[HSE06 ΔSCF on r²SCAN+rVV10 geometries] (010)-oriented β-Ga₂O₃ with a hydroxylated surface (terminal OH: 5.8 × 10¹⁴ cm⁻², bridging OH: 5.8 × 10¹⁴ cm⁻²), C atom (in C6H18N3Ti; bonded to 3 H and N; one of 6 alike) of the adsorbed product of the step O-H* + Ti(NMe2)4 → O-Ti(NMe2)3* + HNMe2, at a coverage of 0.73/nm² (remark: its lab check passed, but had no case like this; the product may have lower forms): C 1s core-level binding energy (CLBE, from the surface's pre-adsorption vacuum level, aligned to one measured peak) = 290.56 eV
[RPBE//rev-vdW-DF2] N₂H₄(ads) → 2 NH₂(ads) on Mo(321) with 10.8 preadsorbed F atoms per nm², supercell area of 1.11 nm² (remark: the layer rearranges into a higher form than its reference, and a lower one may exist): ETS − EIS, with the adsorbed reactant as initial state = 0.75 eV
[rev-vdW-DF2] Q³ α-cristobalite SiO₂(101) surface (4.9 SiOH nm⁻²), band of the bend of OH bonded to Si (mixed with the Si-O stretch of OH bonded to Si; motion of the slab's own bonds; 4 modes per cell) at the reacting site after the step O-SiMe3* + SiCl4 → O-SiCl3* + SiMe3Cl (earlier: SiMe3(NMe2) binds at O-H and loses NMe2 as HNMe2), 1.6 nm² surface cell (remark: not checked against measurements; the product may have lower forms): IR intensity per cell with the field normal to the surface = 320 km/mol
[r²SCAN on HSE06 geometries] ferroelectric orthorhombic hafnium dioxide, Ta-Al pair (TaHf–AlHf), charge +1, spin 1/2, about C1 symmetry, nucleus: Hf with 7 O at 2.01 to 2.33 Å, 2.33 Å from the atom with the most spin (remark: the electron may be partly the host's own): ∫(ρ↑ − ρ↓) dV over the atom's Voronoi cell = -0.007 electrons